crystal & space group & system & method & remark & result \\
\hline
Ba$_2$PbF$_6$ & Immm & - & MGGAC & - & m$_e$* 0.92 m₀ \\
ZrRhNiIn & F-43m & neutral Rh-site vacancy, 32-atom cell, from the pure elements & DFT-r2SCAN & - & formation energy 1.24 eV \\
(010) Ni$_3$Cu surface & C2/m & 4.9 Å film & DFT-r2SCAN & - & surface energy 2.37 J m⁻² \\
(010) Ca$_6$PdAu$_5$ surface & Cmmm & 7.5 Å film & TM & doubtful: it includes the strain energy of another functional's geometry & surface energy 0.81 J m⁻² \\